Computed values

Compound & Space group & System & Method & Calculated bandgap [eV] \\
\hline
Sn3SiO8 & Cmmm & +2% biaxial strain in the (100) plane & PBE0@PBE & 3.21 \\
GaBNSb & P-6m2, No. 187 & - & PBE+D3(BJ) & 0.00 \\
TiPbS3 & Pm-3m, No. 221 & under an applied pressure of 1.5 GPa & revPBE & 0.00 \\
Ge2HfSiN4O2 & P1, No. 1 & uniaxially strained by +2% along [010] & RPBE & 2.82 \\